First-principles data

r2SCAN+rVV10 predicts that the reaction As-Se + H2O → As-OH + H-Se of one molecule with one As-Se bond in As2Se3 (amorphous) (for one representative 2.5 Å As–Se bond, attacked As coordinated by 3 Se, leaving Se by 2 As, As–Se–As angle 88°) (remark: a learned potential made the glass) has a ΔE_ZPE (free gas + empty glass → pre-reactive complex) of 0.06 eV. DFT-r2SCAN predicts that Cu on an interfacial Si site (coincidence interface, Si-terminated CoSi2(111) / β-Si3N4(0001)) (site of lowest segregation energy, one solute atom per 0.49 nm², near-coincidence match of 4:1 surface cells, in-plane rotation 0°, misfit accommodated by straining Si3N4 -1.2% and -1.2%) (remark: an idealized interface, with no sites tried inside the Si3N4) has a shortest Cu–Si interatomic distance involving the solute of 2.30 Å, a shortest Cu–Co interatomic distance involving the solute of 2.37 Å, an atoms-in-molecules (AIM) charge of the Cu solute atom of -0.01 e and a Voronoi volume of the Cu solute of 13.5 Å^3. rev-vdW-DF2 gives the reaction CH3C* → CH2C* + H* on Si-terminated ZrSi2(021) (axes c < a < b) (remark: this method missed its lab check) an activation barrier relative to the adsorbed reactant of 0.81 eV. LAK on r2SCAN geometries predicts that Si3Ge:Ga (P-4m2, [Ga] = 2.5×10²⁰ cm⁻³, 2.08% of Ge sites) (chemically ordered alloy, periodic neutral impurities, r2SCAN lattice of the undoped host, spin-orbit coupling neglected) (remark: the same calculation in HSE06 missed its lab check) has a calculated band gap change of the undoped host at the same hole concentration in a jellium background of 0.005 eV, an optical effective mass of the undoped host with the same number of holes in a jellium background of 0.331 mₑ and an unscreened plasmon energy of the undoped host at matched hole density in a homogeneous neutralizing background of 1.02 eV. r2SCAN+rVV10 predicts that initially bare Ir(111), after adsorbing 7.9 H per nm² (0.76 nm² cell) has a broken back-bond count per simulation cell of 0.0. r2SCAN+rVV10 with PBEsol's Born charges and ε∞ gives orthorhombic perovskite LaScO3 a total (electronic + ionic) dielectric constant (at 0 K) of 29.7. scalar-relativistic CCSD(T) predicts that an isolated pair of neutral He and Cd atoms (lowest electronic state found, relative to the separate atoms) (remark: not checked against measurements) has an energy relative to the separated atoms at R = 1.3 Å of 6.956 eV, an energy relative to the separated atoms at R = 1.4 Å of 4.941 eV, an energy relative to the separated atoms at R = 1.5 Å of 3.586 eV, an energy relative to the separated atoms at R = 1.6 Å of 2.652 eV, an energy relative to the separated atoms at R = 1.8 Å of 1.511 eV and an energy relative to the separated atoms at R = 2 Å of 0.885 eV. r2SCAN+rVV10 on rescaled rev-vdW-DF2 geometries gives substitutional N at the Co site 0.1 Å below the Co/Si-terminated CoSi(100) surface (N shifts off the site during geometry optimization) (remark: the same calculation in rev-vdW-DF2 missed its lab check on pure metals; the slab may have a lower magnetic state) an E_seg (vs. equivalent site 4.3 Å deep, negative when this site is preferred) of -3.17 eV. HSE06 on r2SCAN geometries predicts that an O atom (bonded to 1 In, 1 Ga and 2 Zn; 3.90 Å from the defect) at an O vacancy (charge +2; the missing O was bonded to 2 In and 1 Zn; nearest metals In at 2.2 Å, In at 2.5 Å, Zn at 2.7 Å, Ga at 3.4 Å and Ga at 3.5 Å) in non-crystalline In–Ga–Zn oxide with [In]:[Ga]:[Zn] = 1:3:2 (remark: such values missed their lab check; a learned potential made the glass; includes a lasting rearrangement of the glass) has a ¹⁷O NMR quadrupolar coupling parameter C_Q of -2.55 MHz. r2SCAN ΔSCF on r2SCAN+rVV10 geometries gives a surface Si atom (bonded to H and 3 O; 1.4 Å below the adsorbate-free surface's top heavy atom) beside reacted Si2H6 (split into H5Si2 (on O) and H (on Si)) on dried amorphous SiO2 surface with strained, exposed Si and a free OH density of 1.4 nm⁻² (adsorbed at a surface density of 0.69 × 10¹⁴ per cm²) (remark: its lab check passed, but had no case like this; one small patch, and a learned potential made the glass; the surface is metastable, as it has a lower form; other products may be lower) an E_B(Si 2p3/2) (adsorbate-free surface E_vac = 0, calibrated to one experimental line) of 108.52 eV, an E_B(Si 2p3/2) − E_B(substrate Si 2p3/2) of -0.29 eV, a ΔBE_initial(Si 2p3/2) vs. substrate peak of -0.35 eV and a final-state term of ΔE_B(Si 2p3/2) relative to the substrate peak of 0.06 eV. LDA on r2SCAN+rVV10 geometries predicts that an O vacancy at the 180° domain boundary on the (010) plane in polar Pca2₁ HfO2 (with the tetragonal pattern reversed and the polar layers in register, which is locally Pbca, at +1% biaxial strain across the polar axis, charge 0, defect at (0.25, 0.75, 0.25) of the non-polar parent's cell, 3-fold O site, one defect per 53 Å² of wall, wall moving with oxygen crossing the cation plane) (remark: not checked against measurements) has an E_b (wall step through the defect, easier direction) of 0.756 eV, an activation energy of the single wall step that crosses the defect, taken in the harder direction of 0.808 eV, a largest overall uphill energy for the domain wall to get past the defect, easier of the two directions of 0.886 eV, an overall activation energy for the domain wall to cross the defect, harder direction of 0.901 eV and an intrinsic domain-wall motion barrier (no defect) for the same wall area of 0.855 eV. optB88-vdW//rev-vdW-DF2 predicts that CH3C(C)O* → CH3CO* + C* on Rh(111) (remark: the same calculation in rev-vdW-DF2 missed its lab check) has an activation barrier relative to the adsorbed reactant of 0.63 eV. r2SCAN+rVV10//rev-vdW-DF2 gives Ti(CH2)Cl3 adsorbed on N/Ti-terminated TiN(100) (remark: the same calculation in rev-vdW-DF2 missed its lab check) a reaction energy to form it from solid titanium and gaseous CH4, HCl and H2 of -6.30 eV. ωB97M-V//ωB97X-D3(BJ) gives the gas-phase dissociative electron attachment e⁻ + Mo(NtBu)(NH2) → Mo(NH2)⁻ + NtBu (remark: not checked against measurements) a 0 K thermochemical limit for the reaction of 3.94 eV. r2SCAN with HSE06 band edges predicts that N at the O position (NO) in tetragonal PbTiO3 (at the 2c position, 2 × Ti at ⟨d⟩ = 1.97 Å) (remark: such peaks were too low in GaN; this method missed its lab check on levels) has a vertical emission energy for radiative electron capture by the 0 state of 1.45 eV. ωB97M-V/SMD//B3LYP-D4 with 12 explicit outer waters gives the exchange equilibrium [SiO(H2SiO4)(OH)2]^2- + H4SiO4 <=> [SiO(H2SiO4)(H3SiO4)(OH)]^2- + H2O in aqueous medium (ligand, in any protonation state: silicate) (remark: not checked against measurements, and ωB97M-V/SMD's mean absolute error on binding constants is 1.8 log units) a logarithm of the equilibrium constant (log_10 K) at 25 °C of 4.9 and a standard Gibbs free energy change for the reaction at 25 °C of -27.7 kJ/mol. r2SCAN with HSE06 band edges predicts that Mg at the C position (MgC) in 4H-SiC (site 2a, first coordination shell 4 × Si, average site–Si distance 1.89 Å) (remark: a further charge may be stable) has a max. stable charge state q of 4 e and a lowest stable charge state of 0.00 e. r2SCAN+rVV10 predicts that the reaction PhCOOH → C7H5O2* + H* (by O-H scission; PhCOOH = benzoic acid) on bare tungsten(110) (supercell area of 1.13 nm²) has an O–H separation at the saddle point for the bond that breaks of 1.25 Å, a lower bound on ν_imag of the transition state of 1390 cm-1 and a ZPE(TS) − ZPE(separated reactants) of -0.30 eV. DLPNO-CCSD(T)/CBS//B3LYP-D4 plus ωB97M-V/SMD solvation predicts that the aqueous reaction HF + SiH2(OH)(SiH2SiH3) → SiH2F(OH) + Si2H6 (undissociated molecules at 1 mol/L in pure water, no explicit solvent) (remark: checked against only a few measurements; the continuum hydrates HF too weakly) has a Gibbs free energy of reaction at 25 °C of -144.2 kJ/mol. DFT-HSE06 gives oxygen vacancy in amorphous indium–gallium–zinc oxide (In:Ga:Zn atomic ratio 2:1:3) (realization no. 1 of the 162-atom cell) (remark: a learned potential made the glass; not checked against measurements; corrected for the glass's own relaxation) a percolation threshold energy for long-range hopping above the most stable site, charge state +2 of 1.73 eV. PBEsol ΔSCF on r2SCAN+rVV10 geometries gives an O atom (bonded to C) of gaseous carbonyl sulfide (COS) (single molecule in vacuum) an E_B(O 1s) (E_vac = 0, calibrated to one experimental line) of 540.42 eV and an O 1s core-level shift with respect to O bound to 2 H atoms in gaseous H2O of 0.52 eV. ωB97M-V//ωB97X-D3(BJ) gives gaseous SiCpF2 (name: (cyclopentadienyl)difluorosilicon) (remark: not checked against measurements) an ionization energy without geometry relaxation of 8.66 eV, an adiabatic IP (cation undergoes rearrangement) of 6.55 eV, an electron affinity (vertical) of 1.32 eV, an electron affinity (adiabatic, anion rearranged) of 2.36 eV and a vertical detachment energy of the rearranged anion of 3.07 eV. r2SCAN-D4//ωB97X-D3(BJ) predicts that the PH3⁺ + W(CO)4 + 2e⁻ fragmentation channel of gas-phase W(CO)4(PH3) under electron impact (remark: not checked against measurements) has a 0 K thermochemical limit for the reaction of 11.30 eV. CCSD(T)//ωB97X-D3(BJ) gives the gas-phase ion-pair formation e⁻ + 1,3-C4F6 → C2F3⁺ + C2F3⁻ + e⁻ (parent molecule: hexafluoro-1,3-butadiene) (remark: not checked against measurements; a ground state's spin is unsure) a 0 K thermochemical limit for the reaction of 13.16 eV.